DFT results

At the r2SCAN+rVV10 level, a bilayer of SnSSe (Se-Sn-S from the bottom) on PtSe2 in AbC BaC stacking (sites lettered from the bottom, anions in capitals, strained to a common lattice) (remark: not checked against measurements) shows a VBM relative to the vacuum level above (at 0.34 of the way from Γ to K) of -6.201 eV, a layer-projected weight of the valence band maximum (VBM) on layer 1 from the bottom of 87 %, a layer-projected weight of the valence band maximum (VBM) on layer 2 from the bottom of 13 %, a M-point conduction-band minimum (CBM) measured from the upper-surface vacuum level of -5.334 eV, a layer-resolved CBM weight (layer 1, numbered bottom to top) of 5 % and a layer-resolved CBM weight (layer 2, numbered bottom to top) of 95 %. According to rev-vdW-DF2, a bilayer of WSiGeN4 (N-Si-N-W-N-Ge-N from the bottom) on MoSi2N4 in AbBcBbA CbBaBbC stacking (site letters run upward, cations lowercase and anions uppercase, layers constrained to equal in-plane lattice constants) (remark: not checked against measurements) has an energy of the valence band top measured from the vacuum level above of -5.846 eV and an E_CBM − E_vac (top side) of -4.495 eV. At the rev-vdW-DF2 level, a bilayer van der Waals heterostructure of MgBr2 on ZrSe2 in the antiparallel AbC BaC configuration (site letters run upward, cations lowercase and anions uppercase, layers constrained to equal in-plane lattice constants) (remark: not checked against measurements) shows an energy of the valence band top measured from the vacuum level above of -5.712 eV and an E_CBM − E_vac (top side) of -5.231 eV. According to rev-vdW-DF2 with spin-orbit coupling, bilayer CaCl2 with CdI2-type layers in parallel AbC AbC registry (stacking listed bottom to top, anions in uppercase) (remark: not checked against measurements) has a VBM relative to the vacuum level above (at 0.19 of the way from Γ to K) of -8.161 eV, a layer-projected weight of the valence band maximum (VBM) on layer 1 from the bottom of 50 %, a layer-projected weight of the valence band maximum (VBM) on layer 2 from the bottom of 50 %, a M-point conduction-band minimum (CBM) measured from the upper-surface vacuum level of -2.730 eV, a layer-resolved CBM weight (layer 1, numbered bottom to top) of 50 % and a layer-resolved CBM weight (layer 2, numbered bottom to top) of 50 %. At the r2SCAN level, a CuInP2S6-type monolayer of CuYP2S6 (polarization up, relaxed from polar initial positions) (remark: not checked against measurements; another form is lower than the polar one) shows an energy of the valence band top measured from the vacuum level above of -6.199 eV and an E_CBM − E_vac (top side) of -3.873 eV. At the rev-vdW-DF2 with spin-orbit coupling level, a 3-layer stack of α-In2Se3-type In2S3 (fourfold side up) in AcBbA BaCcB CbAaC stacking (stacking listed bottom to top, anions in uppercase) (remark: not checked against measurements; rough, as the gap is nearly or fully closed) shows a VB maximum at 0.29 of the Γ-to-M segment (upper vacuum level set to zero) of -4.414 eV, a layer-projected weight of the valence band maximum (VBM) on layer 1 from the bottom of 100 %, a layer-projected weight of the valence band maximum (VBM) on layer 2 from the bottom of 0.00 %, a layer-projected weight of the valence band maximum (VBM) on layer 3 from the bottom of 0.00 %, a CBM at 0.11 of Γ→K vs. vacuum (top surface) of -4.455 eV and a layer-resolved CBM weight (layer 1, numbered bottom to top) of 99 %. At the HSE06 on r2SCAN+rVV10 geometries level, a bilayer van der Waals heterostructure of MgCl2 on PtS2 in the antiparallel AbC AcB configuration (site letters run upward, cations lowercase and anions uppercase, layers constrained to equal in-plane lattice constants) (remark: not checked against measurements) shows a VBM relative to the vacuum level above (at 0.40 of the way from Γ to K) of -6.866 eV, a layer-projected weight of the valence band maximum (VBM) on layer 1 from the bottom of 98 %, a layer-projected weight of the valence band maximum (VBM) on layer 2 from the bottom of 2 %, a conduction band edge position Ec relative to the upper vacuum level, at 0.46 of the way from the zone center to M of -4.252 eV, a layer-resolved CBM weight (layer 1, numbered bottom to top) of 99 % and a layer-resolved CBM weight (layer 2, numbered bottom to top) of 1 %. At the PBEsol with spin-orbit coupling level, an NbOI2-type monolayer of TaOBrI (Br above, I below) (relaxed from a polar start) (remark: not checked against measurements; it has no polar well) shows a valence band maximum relative to the vacuum above (at 0.09 of the way from X to S) of -5.418 eV and an E_CBM at Y w.r.t. the vacuum above the top surface of -4.595 eV. According to optB86b-vdW, the MoSSe/BP bilayer (MoSSe as Se-Mo-S from the bottom, BP uppermost) in AbA Ba stacking (site letters run upward, cations lowercase and anions uppercase, layers constrained to equal in-plane lattice constants) (remark: not checked against measurements) has an energy of the valence band top measured from the vacuum level above of -5.314 eV and an E_CBM − E_vac (top side) of -4.360 eV. According to LDA, an AbC AbC parallel bilayer, CdI2-type ZnBr2 on HfSe2 (site letters run upward, cations lowercase and anions uppercase, layers constrained to equal in-plane lattice constants) (remark: not checked against measurements) has an energy of the valence band top measured from the vacuum level above of -5.417 eV and an E_CBM − E_vac (top side) of -5.167 eV. At the r2SCAN+rVV10 level, a bilayer of H-WSeTe (Se-W-Te from the bottom) in AbA CbC stacking (stacking listed bottom to top, anions in uppercase) (remark: not checked against measurements) shows a vacuum-aligned VBM at K (upper-side vacuum) of -4.160 eV, a layer-projected weight of the valence band maximum (VBM) on layer 1 from the bottom of 99 %, a layer-projected weight of the valence band maximum (VBM) on layer 2 from the bottom of 1 %, an E_CBM at K w.r.t. the vacuum above the top surface of -3.304 eV, a layer-resolved CBM weight (layer 1, numbered bottom to top) of 0.00 % and a layer-resolved CBM weight (layer 2, numbered bottom to top) of 100 %. At the LDA level, a bilayer of GaSe-type Ga2SSe (S-Ga-Ga-Se from the bottom) on PtSe2 in AbC AbbA stacking (site letters run upward, cations lowercase and anions uppercase, layers constrained to equal in-plane lattice constants) (remark: not checked against measurements) shows an energy of the valence band top measured from the vacuum level above of -5.193 eV and an E_CBM − E_vac (top side) of -4.053 eV.